Calculated properties

With r2SCAN+rVV10, we obtain for a freestanding (101)-oriented tetragonal HfO2 (P42/nmc) thin film with a thickness of 6 cation layers (3.6 × 3.6 × 5.2 Å cell setting, bare surfaces, 2 Hf replaced by Dy in the topmost cation layer and 1 O removed from the slab per 45 Å² cell) (remark: not checked against measurements; the doped film is only metastable) a mean effective coordination number of Dy of 6.45, a mean bond length of Dy of 2.334 Å, a mean Bader charge of Dy of 2.15 e, a shortest distance from Dy to Dy of 3.49 Å, a shortest distance from Dy to O vacancy of 4.05 Å and a mean change in the bond vectors far from the dopants of 0.02 Å.